Simulation summary

B3LYP-D3(BJ) gives the H3SiNMe2 precursor at a process temperature of 120 °C a reaction energy on oxide of -0.63 eV.